Computed values

1. BaSr2CaAu [P4/mmm]: r²SCAN colour parameter L* 80, colour parameter a* -5, yellowness (b*) 5, metric chroma C*ab 7
2. AgPd(SO4)2 [C2/m]: r²SCAN electron effective mass along the b axis 1.2 m₀, electron effective mass me* at 16° to [10−1] 2.0 m₀, electron effective mass me* at 24° to [101] 11 m₀
3. Mg2IrBi [P4/mmm]: r²SCAN Bi quadrupolar coupling constant CQ (absolute value) 256 MHz, frequency of the uppermost Bi NQR line 42.7 MHz
4. C4S3Cl4 [P-1]: r2SCAN+rVV10 hole effective mass at 4° from the normal to the ac plane 3.6 m₀, hole mass along an axis tilted 18° from [101] 5.6 m₀, hole mass 16° off the a-axis 19 m₀
5. RhGaGe [Ima2]: r²SCAN colour parameter L* 80, colour parameter a* 1, yellowness (b*) 9, metric chroma C*ab 9
6. Cu5SnGe [P4/mmm]: r²SCAN mean net atomic charge of Cu from Bader analysis 0.00 e, mean net atomic charge of Sn from Bader analysis 0.15 e, mean net atomic charge of Ge from Bader analysis -0.16 e
7. CaBiVO5 [P21/c]: r²SCAN energy offset between the first and second valence bands 0.00 eV
8. Ca3RhGa3Ge2 [P-62m]: r²SCAN average QTAIM atomic volume of Ca 13.5 Å³, average QTAIM atomic volume of Rh 24.3 Å³, average QTAIM atomic volume of Ga 19.4 Å³, average QTAIM atomic volume of Ge 28.7 Å³